Calculated properties

HSE06 ΔSCF on r²SCAN+rVV10 geometries gives a surface Ga atom (bonded to 4 O, and to S of the adsorbate; 1.7 Å below the adsorbate-free surface's top heavy atom) beside intact adsorbed H2S on clean amorphous InGaZnO4 surface (coverage 0.86 × 10¹⁴ cm⁻²) (remark: its lab check passed, but had no case like this; one small patch, and a learned potential made the glass; its calibration, in a metal, may not carry over; at best metastable, as a reacted form is lower) a binding energy Eb of the gallium 2p3/2 level with respect to the vacuum level of the surface without adsorbates (calibrated to one measured line) of 1122.99 eV.